{"compound": "HfSnSSe3", "space_group": "P3m1", "system": "arsenic substitutional on sulfur, 1 out of 4", "method": "PBE+D3(BJ)", "cell length a [Å]": 3.742, "c lattice constant [Å]": 11.94, "average distance from the impurity site to the 3 nearest atoms [Å]": 2.697, "volumetric strain based on volume per atom [%]": -0.029}
{"compound": "HfTaNbC3", "space_group": "I4mm", "method": "DFT (PBE)", "cell length a [Å]": 3.206, "c lattice constant [Å]": 13.58, "mass per unit volume [g/cm^3]": 11.62, "mean nearest-neighbour distance [Å]": 2.243, "shortest interatomic contact [Å]": 2.227}
{"compound": "LaYNb2O8", "space_group": "C2", "method": "DFT (PBE)", "cell length a [Å]": 7.320, "b-axis lattice constant [Å]": 11.38, "c lattice constant [Å]": 5.217}
{"compound": "zinc-blende ZnS", "space_group": "F-43m", "system": "N substituting for S, 1 in 16", "method": "DFT (PBE)", "cell length a [Å]": 5.389, "average distance from the impurity site to the 4 nearest atoms [Å]": 1.978, "volumetric strain based on volume per atom [%]": -3.197}